DFT results

The reaction C4H7O* + H2O → C4H8O + OH* at a full inhibitor layer of butanoic acid (bound by nPrCOOH → C4H7O* + O* + ½ H2; 4.0 per nm²) on clean (110) surface of tungsten (1.48 nm² supercell) was studied in RPBE//r²SCAN+rVV10 (remark: r2SCAN+rVV10 missed its lab check on layers' densities and losses), where its activation barrier (from the adsorbed state) equals 0.59 eV, its transition-state energy (relative to the separated reactants) equals 0.88 eV, its reaction energy (from the separated reactants to the adsorbed products) equals -0.27 eV, its reaction energy (from the separated reactants to the separated products) equals -0.11 eV and its desorption energy of the gaseous product equals 0.16 eV. Within transition-state theory on ωB97M-V//r²SCAN+rVV10, H2 adsorbed on amorphous MoO3 with 4.1 OH per nm² (a model of molybdenum's native oxide), carrying the product of O-H* + MoO2(acac)2 → O-MoO2(acac)* + Hacac (1.46 nm² periodic slab, gas held at 10 Pa) (remark: not checked against measurements; one patch of a glass that a learned potential made; the precursor's own reaction is doubtful) is found to have a log10 of the equilibrium fractional coverage by the intact molecule, ignoring reactions (250 °C) of -7.0. The reaction O-H* + HfCp(NMe2)3 → O-Hf(NMe2)3* + CpH (HfCp(NMe2)3 = (cyclopentadienyl)tris(dimethylamido)hafnium) on Si(100)-(2×1), with one OH and one H on each dimer, and every OH on the same side of the row (1.18 nm² cell) was studied in r²SCAN+rVV10 (remark: this method missed its lab check on barriers; a higher saddle may lie on the way; a lower path may exist), where its activation barrier (from the adsorbed state) equals 1.02 eV and its transition-state energy (relative to the separated reactants) equals 0.03 eV. Within transition-state theory on rev-vdW-DF2//r²SCAN+rVV10, MoCl5 adsorbed on a full inhibitor layer of (dimethylamino)trimethylsilane (bound by SiMe3(NMe2) → SiC3H9* + C2H6N*; 1.1 per nm²) on Ru(0001) with O adatoms occupying 25% of the hcp hollow sites in a (2×2) array (1.76 nm² supercell) (remark: not checked against measurements; the inhibitors move aside, over an unknown barrier; with estimated vibrations) is found to have a Arrhenius activation energy of molecular desorption (400 °C) of 3.44 eV, a log10 of the rate constant of molecular desorption in s⁻¹ (250 °C) of -14.4, a log10 of the rate constant of molecular desorption in s⁻¹ (400 °C) of -7.0 and a log10 of the rate constant of molecular desorption in s⁻¹ (550 °C) of -2.3. The reaction Mo(C6H6)(C6H6·H)* + H2 → MoH(C6H6)* + C6H6·H2 on β-Si3N4(0001) with 6.0 OH and 6.0 NH per nm², carrying the product of O-H* + Mo(C6H6)2 → O-Mo(C6H6)(C6H6·H)* (1.50 nm² supercell) was studied in rev-vdW-DF2//r²SCAN+rVV10 (remark: not checked against measurements; the slab has a lower form), where its reaction energy (from the separated reactants to the adsorbed products) equals 0.36 eV, its reaction energy (from the separated reactants to the separated products) equals 0.72 eV and its desorption energy of the gaseous product equals 0.36 eV. Within transition-state theory on optB88-vdW//r²SCAN+rVV10, H2 adsorbed on a full inhibitor layer of trimethoxy(propyl)silane (bound by Si(nPr)(OMe)3 + H* → SiC5H13O2* + CH4O; 2.0 per nm²) on amorphous WO3 surface bearing 4.1 OH groups per square nanometer, a model of the native oxide on W metal (1.46 nm² periodic slab, gas held at 10 Pa) (remark: r2SCAN+rVV10 missed its lab check on layers' densities and losses; one patch of a glass that a learned potential made) is found to have a log10 of the equilibrium fractional coverage by the intact molecule, ignoring reactions (250 °C) of -7.4. Within rev-vdW-DF2//r²SCAN+rVV10, the reaction O-H* + Ni(dmap)2 → O-Ni(dmap)* + Hdmap (Ni(dmap)2 = bis(1-dimethylamino-2-propoxo)nickel) at a full inhibitor layer of (dimethylamino)trimethylsilane (bound by SiMe3(NMe2) + H* → SiC3H9* + C2H7N; 2.8 per nm²) on amorphous SiO2 with 4.1×10¹⁴ OH/cm² (1.45 nm² supercell) (remark: not checked against measurements; crowded by its periodic images; from a constrained structure, not a true saddle; its electronic state is in doubt; one patch of a glass that a learned potential made; the slab has a lower form) is found to have an activation barrier (from the adsorbed state) of 3.55 eV. The reaction HfCl4 → HfCl3* + Cl* at a full inhibitor layer of methanethiol (bound by MeSH + OH* → CH3S* + H2O; 3.3 per nm²) on amorphous HfO2 with 6.7×10¹⁴ OH/cm² (1.19 nm² supercell) was studied in ωB97M-V//r²SCAN+rVV10 (remark: not checked against measurements; from a constrained structure, not a true saddle; one patch of a glass that a learned potential made; the constraint may raise the top), where its transition-state energy (relative to the separated reactants) equals -1.09 eV, its activation barrier (from the adsorbed state) equals 0.68 eV and its shift of the transition-state energy by the inhibitor (inhibited less uninhibited surface, each at its best site) equals 1.46 eV. The reaction C8H20NSi* → CH2* + C7H18NSi* at a full inhibitor layer of butyl(dimethylamino)dimethylsilane (bound by SiMe2(nBu)(NMe2) → SiC8H20N* + ½ H2; 2.0 per nm²) on clean (110) surface of molybdenum (1.54 nm² supercell) was studied in transition-state theory on r²SCAN+rVV10 (remark: this method missed its lab check on layers' densities and losses; an unconfirmed saddle; with estimated vibrations), where its Arrhenius activation energy of the forward reaction (250 °C) equals 0.31 eV, its log10 of the prefactor of the forward reaction in s⁻¹ (250 °C) equals 13.5, its log10 of the rate constant of the forward reaction in s⁻¹ (250 °C) equals 10.5 and its log10 of the forward rate per site in s⁻¹, ignoring the reverse reaction (250 °C) equals 10.5. The reaction Ru(cymene)(chd) → Ru(cymene)* + chd (with further changes of bonds; Ru(cymene)(chd) = (1,3-cyclohexadiene)(p-cymene)ruthenium) on O-terminated TiN(111) with 1 ML O on the sites of the next N layer and H on 1/3 of the O atoms (0.93 nm² periodic slab, gas held at 10 Pa) was studied in transition-state theory on optB88-vdW//r²SCAN+rVV10 (remark: r2SCAN+rVV10 missed its lab check on sticking probabilities; crowded by its periodic images; other bonds change too; with estimated vibrations), where its log10 of the net rate per site in s⁻¹, ignoring competing reactions (150 °C) equals -7.6, its log10 of the net rate per site in s⁻¹, ignoring competing reactions (250 °C) equals -4.2, its log10 of the net rate per site in s⁻¹, ignoring competing reactions (350 °C) equals -3.6 and its log10 of the net rate per site in s⁻¹, ignoring competing reactions (450 °C) equals -3.2. Within ωB97M-V//r²SCAN+rVV10, the reaction [C6H6N]H* + Ru(EtCp)2 → [C6H6N]Ru(EtCp)* + EtCpH (Ru(EtCp)2 = bis(ethylcyclopentadienyl)ruthenium) at a full inhibitor layer of aniline (bound by aniline → aniline*; 0.9 per nm²) on amorphous Al2O3 with 7.2 F per nm² (1.11 nm² cell) (remark: not checked against measurements; one patch of a glass that a learned potential made; the slab has a lower form) is found to have a reaction energy (from the separated reactants to the adsorbed products) of 0.71 eV. The reaction HfCl4 → HfCl3* + Cl* at a full inhibitor layer of butanethiol (bound by BuSH + OH* → C4H9S* + H2O; 5.2 per nm²) on amorphous InGaZnO4 with 6.9×10¹⁴ OH/cm² (1.16 nm² supercell) was studied in r²SCAN+rVV10 (remark: not checked against measurements; a surface atom is drawn up, over an unknown barrier; one patch of a glass that a learned potential made; the slab has a lower form; the top may be a constrained point on the way into the layer), where its transition-state energy (relative to the separated reactants) equals 0.41 eV and its shift of the transition-state energy by the inhibitor (inhibited less uninhibited surface, each at its best site) equals 2.25 eV. Within r²SCAN+rVV10, tetrakis(dimethylamido)hafnium adsorbed on bare β-Mo2N(001) (1.44 nm² cell) (remark: not checked against measurements; r2SCAN+rVV10's magnetism here may be an artefact; the slab has a lower form) is found to have a molecular adsorption energy (negative if bound) of -4.12 eV. Within RPBE//r²SCAN+rVV10, the reaction O-H* + Mo(NtBu)2(NMe2)2 → O-Mo(NtBu)2(NMe2)* + HNMe2 (Mo(NtBu)2(NMe2)2 = bis(tert-butylimido)bis(dimethylamido)molybdenum) on OH-terminated disordered RuO2 layer on Ru(0001) at 3.8 OH/nm², modelling native ruthenium oxide (1.57 nm² supercell) (remark: not checked against measurements; its electronic state is in doubt; one patch of a glass that a learned potential made) is found to have a reaction energy (from the separated reactants to the adsorbed products) of 0.69 eV, a reaction energy (from the separated reactants to the separated products) of 0.01 eV and a desorption energy of the gaseous product of -0.67 eV. Within r²SCAN+rVV10, aniline adsorbed on θ-TaN(0001) terminated by a full layer of NH at the next N sites (0.89 nm² supercell) (remark: not checked against measurements; a structure isn't fully relaxed) is found to have a molecular adsorption energy (negative if bound) of -0.62 eV. Within ωB97M-V//r²SCAN+rVV10, the reaction Cl* + PH2(tBu) → PH(tBu)* + HCl (PH2(tBu) = (tert-butyl)phosphine) on Si0.5Ge0.5(100)-(2×1), with one Cl on each dimer atom (1.22 nm² cell) (remark: not checked against measurements; one random arrangement of the alloy; the gaseous product is hardly bound there) is found to have a reaction energy (from the separated reactants to the adsorbed products) of 0.27 eV. The reaction MoCl5 → MoCl4* + Cl* at a full inhibitor layer of aniline (bound by aniline → C6H6N* + ½ H2; 3.9 per nm²) on bare Cu(100) (1.01 nm² cell, gas at 10 Pa) was studied in transition-state theory on r²SCAN+rVV10 (remark: not checked against measurements; from a constrained structure, not a true saddle; the adsorbed precursor is ionized, so this holds only at about one per cell; the inhibitors move aside, over an unknown barrier; the top may be a constrained point on the way into the layer; with estimated vibrations), where its Arrhenius activation energy of the reaction from the adsorbed state (400 °C) equals 1.10 eV, its log10 of the prefactor of the reaction from the adsorbed state in s⁻¹ (400 °C) equals 12.9, its log10 of the rate constant of the reaction from the adsorbed state in s⁻¹ (400 °C) equals 4.7 and its log10 of the forward rate per site in s⁻¹, ignoring the reverse reaction (400 °C) equals 0.4. Within r²SCAN+rVV10, the reaction C2H5O* + H2O → EtOH + OH* at a full inhibitor layer of ethanol (bound by EtOH + OH* → C2H5O* + H2O; 5.7 per nm²) on native cobalt oxide, modelled as wurtzite CoO(0001) with 5.7 bridging OH/nm² (1.40 nm² supercell) (remark: the reference surface relaxed to a lower form) is found to have a Bader charge of the reacting H atom at the transition state of 0.64 e. Within HSE06-D3(BJ)//r²SCAN+rVV10, the reaction Mo(cht)(CO)2* + H2 → Mo(cht)(CO)(H2)* + CO on Cu2O(100) with 5.6 bridging OH per nm² (a model of copper's native oxide), carrying the product of Mo(cht)(CO)3 → Mo(cht)(CO)2* + CO (1.43 nm² supercell) (remark: not checked against measurements; an unconfirmed saddle; the adsorbed and transition states count from slightly different forms of the surface) is found to have an activation barrier (from the adsorbed state) of 1.52 eV. Dicarbonyl(cyclopentadienyl)cobalt adsorbed on bare Co(0001) (0.84 nm² cell, gas at 10 Pa) was studied in transition-state theory on rev-vdW-DF2//r²SCAN+rVV10 (remark: this method missed its lab check on desorption), where its log10 of the equilibrium fractional coverage by the intact molecule, ignoring reactions (250 °C) equals 0.0. The reaction Ru(cymene)(chd·H)* + H2 → RuH(cymene)* + chd·H2 on amorphous Ta2O5 with 4.7 OH/nm² after O-H* + Ru(cymene)(chd) → O-Ru(cymene)(chd·H)* (1.27 nm² periodic slab, gas held at 10 Pa) was studied in transition-state theory on HSE06-D3(BJ)//r²SCAN+rVV10 (remark: not checked against measurements; a higher saddle may lie on the way; a lower path may exist; one patch of a glass that a learned potential made; other bonds change too; the saddle may be that of another motion; the slab has a lower form), where its log10 of the net rate per site in s⁻¹, ignoring competing reactions (150 °C) equals -8.3, its log10 of the net rate per site in s⁻¹, ignoring competing reactions (250 °C) equals -6.1, its log10 of the net rate per site in s⁻¹, ignoring competing reactions (350 °C) equals -4.6 and its log10 of the net rate per site in s⁻¹, ignoring competing reactions (450 °C) equals -3.4. The reaction MoO2Cl2 → MoO2Cl* + Cl* at a full inhibitor layer of butylphosphonic acid (bound by BuPO3H2 → PC4H10O3* + H*; 3.8 per nm²), less one molecule per cell, on clean C54-TiSi2(001) (1.57 nm² periodic slab, gas held at 10 Pa) was studied in transition-state theory on optB88-vdW//r²SCAN+rVV10 (remark: not checked against measurements; from a constrained structure, not a true saddle; no saddle was found; the slab has a lower form; with estimated vibrations), where its log10 of the reaction probability per collision (400 °C) equals 0.0.